DFT results

amorphous SiO2 with 4.1 OH/nm², reaction O-H* + GaMe3 → O-GaMe2* + CH4 (GaMe3 = trimethylgallium) at a full inhibitor layer of (dimethylamino)trimethylsilane (bound by SiMe3(NMe2) + H* → SiC3H9* + C2H7N; 2.8 per nm²), less one molecule per cell,, 1.45 nm² supercell, gas pressure 10 Pa / transition-state theory on ωB97M-V//r²SCAN+rVV10 (remark: not checked against measurements; one patch of a glass that a learned potential made; the slab has a lower form; with estimated vibrations) / log10 of the net rate per site in s⁻¹ at 150 °C, ignoring competing reactions -5.6 / log10 of the net rate per site in s⁻¹ at 250 °C, ignoring competing reactions -4.9 / log10 of the net rate per site in s⁻¹ at 350 °C, ignoring competing reactions -4.4
amorphous HfO2 with 6.7 OH/nm², reaction OH* + Hhfac → hfac* + H2O (Hhfac = hexafluoroacetylacetone (enol)), 1.19 nm² supercell, gas pressure 10 Pa / transition-state theory on ωB97M-V//r²SCAN+rVV10 (remark: r2SCAN+rVV10 missed its lab check on sticking probabilities; one patch of a glass that a learned potential made; other bonds change too) / log10 of the net rate per site in s⁻¹ at 350 °C, ignoring competing reactions 4.1 / log10 of the net rate per site in s⁻¹ at 450 °C, ignoring competing reactions 3.9
clean TiN(100), reaction RuO4 → RuO3* + O* at a full inhibitor layer of (dimethylamino)dimethyl(octyl)silane (bound by SiMe2(nOct)(NMe2) → SiC12H28N* + ½ H2; 1.1 per nm²), less one molecule per cell,, 1.78 nm² supercell, gas pressure 10 Pa / transition-state theory on optB88-vdW//r²SCAN+rVV10 (remark: not checked against measurements; from a constrained structure, not a true saddle; its electronic state is in doubt; no saddle was found; other bonds change too; with estimated vibrations) / log10 of the net rate per site in s⁻¹ at 150 °C, ignoring competing reactions 4.3 / log10 of the net rate per site in s⁻¹ at 250 °C, ignoring competing reactions 4.3 / log10 of the net rate per site in s⁻¹ at 350 °C, ignoring competing reactions 4.2
bare W(110), reaction [C4H9S]* + SiH3(NiPr2) → NiPr2* + [C4H9S]SiH3 (SiH3(NiPr2) = (diisopropylamino)silane) at a full inhibitor layer of butanethiol (bound by BuSH → C4H9S* + ½ H2; 6.1 per nm²), 1.48 nm² cell, gas at 10 Pa / transition-state theory on rev-vdW-DF2//r²SCAN+rVV10 (remark: not checked against measurements; from a constrained structure, not a true saddle; the final products' energy is unknown; with estimated vibrations) / log10 of the net rate per site in s⁻¹ at 150 °C, ignoring competing reactions -92.4 / log10 of the net rate per site in s⁻¹ at 250 °C, ignoring competing reactions -75.0 / log10 of the net rate per site in s⁻¹ at 350 °C, ignoring competing reactions -63.2
bare Ru(0001), reaction [C4H9S]* + HfCp2Me2 → Me* + [C4H9S]Hf(C5H5)2Me (HfCp2Me2 = bis(cyclopentadienyl)dimethylhafnium) at a full inhibitor layer of butanethiol (bound by BuSH → C4H9S* + ½ H2; 5.7 per nm²), less one molecule per cell,, 1.57 nm² cell, gas at 10 Pa / transition-state theory on rev-vdW-DF2//r²SCAN+rVV10 (remark: not checked against measurements; a higher saddle may lie on the way; from a constrained structure, not a true saddle; the separated products may be too high; with estimated vibrations) / log10 of the net rate per site in s⁻¹ at 150 °C, ignoring competing reactions -32.4 / log10 of the net rate per site in s⁻¹ at 250 °C, ignoring competing reactions -26.9 / log10 of the net rate per site in s⁻¹ at 350 °C, ignoring competing reactions -23.1
bare copper(110), reaction C4H9S* → C4H8 + SH* at a full inhibitor layer of butanethiol (bound by BuSH → C4H9S* + ½ H2; 5.6 per nm²), in-plane cell area 1.08 nm² / transition-state theory on r²SCAN+rVV10 (remark: this method missed its lab check on layers' densities and losses; a surface atom is also pulled from its site; other bonds change too; with estimated vibrations) / log10 of the net rate per site in s⁻¹ at 150 °C, ignoring competing reactions -4.6 / log10 of the net rate per site in s⁻¹ at 250 °C, ignoring competing reactions -1.1 / log10 of the net rate per site in s⁻¹ at 350 °C, ignoring competing reactions 1.2 / log10 of the net rate per site in s⁻¹ at 450 °C, ignoring competing reactions 2.9